orthorhombic Ta-Ti-W-Mo compound TaTiWMo (Pmmn), +1.5% strain applied along the [100] axis
functional: MACE-MPA-0 (machine-learned potential)
elastic strain energy: 3.026 meV/atom
uniaxial stress (tension positive): 3.945 GPa

hexagonal Eu-Ni-Cd compound EuNi$_{2}$Cd$_{9}$ (P6/mmm)
functional: PBE+U
volume per atom: 22 Å^3/atom

rhombohedral SnSiO$_{4}$ (R$\bar{3}$m)
functional: r²SCAN
conduction-band effective mass: 0.58 m_0

tetragonal yttrium silver telluride (YAgTe$_{2}$) (P$\bar{4}$2$_{1}$m)
functional: LAK
calculated electronic band gap: 1.2 eV

GeSi7 (Pmm2)
functional: SevenNet-l3i5 (machine-learned potential)
volume per atom: 21 Å^3/atom

tetragonal indium gallium scandium nitride (InGa$_{2}$ScN$_{4}$) (P$\bar{4}$2m), under uniaxial strain of +2% in the [100] direction, other dimensions fixed
functional: GGA-PBEsol
mean nearest-neighbour (NN) spacing: 2.020 angstrom
shortest center-to-vertex distance in the N coordination polyhedron: 1.986 angstrom
longest center-to-vertex distance in the N coordination polyhedron: 2.154 angstrom

tetragonal zirconia (P4$_{2}$/nmc), -3% (100) biaxial strain
functional: GGA-PBE
elastic strain energy: 18.88 meV/atom
mean in-plane stress (negative in compression): -8.943 GPa

hexagonal ReMoS$_{3}$Se (P$\bar{6}$m2), +1% (0001) biaxial strain
functional: PBE+D3(BJ)
unit-cell edge length a: 3.169 angstrom
lattice parameter c: 24.50 angstrom
crystal density: 7.127 g/cm^3
mean nearest-neighbour (NN) spacing: 2.421 angstrom
shortest center-to-vertex distance in the S coordination polyhedron: 2.365 angstrom
longest center-to-vertex distance in the S coordination polyhedron: 2.406 angstrom

layered lithium niobite, +2% (11$\bar{2}$0) biaxial strain
functional: HSE06@PBE
calculated lowest direct bandgap: 2.205 eV

monoclinic mercury zinc telluride (HgZn$_{7}$Te$_{8}$) (Pm), -1.5% (010) biaxial strain
functional: GGA-PBEsol
hole eff. mass (directional harmonic avg.): 0.184 m_0
elastic strain energy: 3.913 meV/atom
mean in-plane stress (negative in compression): -1.396 GPa

L10 NiFe (P4/mmm), -1.5% biaxial strain in the (001) plane
functional: PET-OMat-S (machine-learned potential)
lowest optical-branch frequency at the BZ center (negative for an imaginary mode): 203.6 cm-1

BiSbS3, sheet, +0.75% uniaxial strain in its plane, at right angles to a shortest lattice vector
functional: r²SCAN
remark: doubtful
CBM depth below vacuum: 5.2 eV